PW91 run on CsAgO (I4/mmm), started as I-4m2 finished: energy per atom referenced to the I4/mmm structure = 0.00 meV per atom
GGA-PBEsol run on Ta₂O₅ (ditantalum pentoxide) (Pbam) (remark: doubtful: it includes the strain energy of another functional's geometry) finished: energy per atom referenced to the I4/mmm structure = -55.51 meV per atom